{"compound": "Ca₂In₈Sn", "space_group": "Cmmm", "system": "gallium substitutional on indium (GaIn) (site 3 of 3), 1 in every 24 substituted", "method": "r2SCAN+SOC", "density of states within about 0.4 eV of the Fermi level [states/eV per atom]": 0.458}
{"compound": "MgY4Ga3", "space_group": "P4/mmm", "system": "neutral Mg vacancy, 32-atom cell", "method": "HSE06", "density of states within about 0.4 eV of the Fermi level [states/eV per atom]": 0.459}